1. HfO$_2$, recoiling O atom, monoclinic baddeleyite structure, axes a < b < c, β = 99°, bonded to 3 Hf, 192-atom cell at 0 K, kicked about 3° off the line of one of its bonds, away from that neighbour, 33° from pointing at a bonded neighbour, 112° from the c axis, on a line that passes 1.0 Å from the O atom 2.3 Å ahead, one trajectory after a recoil of 29.7 eV: r2SCAN molecular dynamics E$_{pot}$(t = 2.97 fs) − E$_{pot}$(perfect crystal) 4.34 eV, E$_{pot}$(t = 4.18 fs) − E$_{pot}$(perfect crystal) 8.98 eV, E$_{pot}$(t = 5.45 fs) − E$_{pot}$(perfect crystal) 14.18 eV, E$_{pot}$(t = 8.44 fs) − E$_{pot}$(perfect crystal) 14.64 eV, E$_{pot}$(t = 12.98 fs) − E$_{pot}$(perfect crystal) 14.23 eV, E$_{pot}$(t = 19.21 fs) − E$_{pot}$(perfect crystal) 15.90 eV
2. bare Mo(110), reaction MoO2Cl2 → MoO2Cl* + Cl* at a full inhibitor layer of 1-hexyne (bound by BuCCH → C6H9* + ½ H2; 5.9 per nm²), 1.54 nm² cell, gas at 10 Pa: transition-state theory on rev-vdW-DF2//r2SCAN+rVV10 (remark: not checked against measurements; from a constrained structure, not a true saddle; the inhibitors move aside, over an unknown barrier; the product can fall back, so it assumes a further step that takes 1 s; the top may be a constrained point on the way into the layer; with estimated vibrations) log10 of the net turnover frequency in s⁻¹ at 250 °C, neglecting competing reactions -21.5, log10 of the net turnover frequency in s⁻¹ at 400 °C, neglecting competing reactions -16.9, log10 of the net turnover frequency in s⁻¹ at 550 °C, neglecting competing reactions -15.4
3. aqueous-phase Si–N bond breaking by HF in silicon nitride modeled by the Si(NH$_2$)$_2$(OH)-N(SiH$_3$)$_2$ cluster, 3 additional explicit water molecules, 1 M etchant, associative mechanism: ωB97M-V/SMD//B3LYP-D4 (remark: this method missed its lab check) relative Gibbs energy of the pre-reactive complex (25 °C, separated reactants as zero) -1.4 kJ mol⁻¹, activation free energy from the separated reactants to the first transition state (Si–F bond formation) at 25 °C 13.7 kJ mol⁻¹, free energy of intermediate 1 (adduct) at 25 °C with respect to the separated reactants -31.1 kJ mol⁻¹, ΔG of TS2 vs. separated reactants (H transfer, 25 °C) 8.8 kJ mol⁻¹, ΔG of the second intermediate vs. separated reactants (adduct, 25 °C) 8.2 kJ mol⁻¹, G$_{rel}$ of TS3 (Si–O formation + H transfer, 25 °C, zero at isolated reactants) 18.9 kJ mol⁻¹
4. Si$_{0.5}$Ge$_{0.5}$(100)-(2×1) surface, each dimer atom capped by one H, etch step (*Ge)2(*SiH)GeH + H2O(g) → (*Ge)2GeH(OH) + *SiH2 (H2O breaking the Ge-Si dimer bond), A = 1.22 nm² per surface cell: r2SCAN+rVV10 (remark: this method missed its lab check on barriers; one random arrangement of the alloy) intrinsic activation energy (relative to the adsorbed reactant) 1.54 eV, TS energy relative to separated reactants 1.29 eV, reverse reaction barrier 1.39 eV, overall activation barrier (maximum energy increase from any state to a subsequent one) 1.54 eV